{"compound": "BaMg2P2", "space_group": "P-3m1", "method": "r2SCAN+rVV10", "calculated direct band gap [eV]": 2.07}